| crystal | symmetry | functional | result |
|---|---|---|---|
| intermetallic Ti6RhAu | Pm-3 | DFT-r2SCAN | electronic density of states N(EF) with SO coupling 0.82 per eV per atom |
| intermetallic ZrPd6Pt | P4/mmm | DFT-r2SCAN | electronic density of states N(EF) with SO coupling 0.85 per eV per atom |
| IrPt2Sb6 | P-31m | DFT-r2SCAN | electronic density of states N(EF) with SO coupling 0.31 per eV per atom |
| intermetallic Co5Pt | Cm | DFT-r2SCAN | electronic density of states N(EF) with SO coupling 0.80 per eV per atom; E_coh with spin-orbit coupling 4.73 eV/atom |
| Sc2Ir3In | P-3m1 | DFT-r2SCAN | electronic density of states N(EF) with SO coupling 0.06 per eV per atom |
| V2FeIr9 | P4/mmm | DFT-r2SCAN | electronic density of states N(EF) with SO coupling 0.69 per eV per atom; E_coh with spin-orbit coupling 6.35 eV/atom |
| yttrium iridium sulfide (Y6IrS5) | C2/m | DFT-r2SCAN | electronic density of states N(EF) with SO coupling 0.61 per eV per atom; E_coh with spin-orbit coupling 5.84 eV/atom |
| ordered Ta0.5Nb0.5B2 | Immm | DFT-r2SCAN | electronic density of states N(EF) with SO coupling 0.33 per eV per atom; E_coh with spin-orbit coupling 7.16 eV/atom |
| intermetallic LaYRhIr | F-43m | DFT-r2SCAN | electronic density of states N(EF) with SO coupling 0.41 per eV per atom; E_coh with spin-orbit coupling 5.62 eV/atom |
| intermetallic SrRhPtAl5 | Imm2 | DFT-r2SCAN | electronic density of states N(EF) with SO coupling 0.40 per eV per atom |
| CeSbOS2 | P21/m | r²SCAN+rVV10 | electronic density of states N(EF) with SO coupling 0.62 per eV per atom |
| WFeNi2 | I-4m2 | DFT-r2SCAN | electronic density of states N(EF) with SO coupling 0.87 per eV per atom; E_coh with spin-orbit coupling 5.23 eV/atom |
| platinum gold indium telluride (PtAuInTe3) | Cmcm | r²SCAN+rVV10 | electronic density of states N(EF) with SO coupling 0.36 per eV per atom |
| intermetallic Ru2TaIn | P4/mmm | DFT-r2SCAN | electronic density of states N(EF) with SO coupling 0.09 per eV per atom |
| ordered TaSe0.5S1.5 | P-6m2 | r²SCAN+rVV10 | electronic density of states N(EF) with SO coupling 0.61 per eV per atom |
| tungsten chromium phosphide (W3CrP8) | Cm | DFT-r2SCAN | electronic density of states N(EF) with SO coupling 0.18 per eV per atom; E_coh with spin-orbit coupling 4.80 eV/atom |
| Y2Ir3Ge4 | Cmce | DFT-r2SCAN | electronic density of states N(EF) with SO coupling 0.37 per eV per atom |
| lanthanum gold selenide (La6AuSe5) | C2/m | r²SCAN+rVV10 | electronic density of states N(EF) with SO coupling 0.50 per eV per atom |
| intermetallic SrLa2MgIr | P4/mmm | DFT-r2SCAN | electronic density of states N(EF) with SO coupling 0.52 per eV per atom |
| half-Heusler ZrNiBi | - | DFT-r2SCAN | electronic density of states N(EF) with SO coupling 0.62 per eV per atom |
| lithium cerium thorium telluride (Li3CeTh2Te6) | C2/m | r²SCAN+rVV10 | electronic density of states N(EF) with SO coupling 0.72 per eV per atom |
| Hf5Si3N | P63/mcm | DFT-r2SCAN | electronic density of states N(EF) with SO coupling 0.31 per eV per atom; E_coh with spin-orbit coupling 6.53 eV/atom |
| Ba2Ag4Sn3Sb | P-4m2 | DFT-r2SCAN | electronic density of states N(EF) with SO coupling 0.49 per eV per atom |
| barium iron iridium oxide (Ba2FeIrO6) | P-3m1 | r²SCAN+U | electronic density of states N(EF) with SO coupling 0.20 per eV per atom |